Calculated properties

SrHOF in P63mc, +4.5% shear strain between [1-100] and [11-20] / DFT-HSE06 / average electron effective mass 0.50 m_e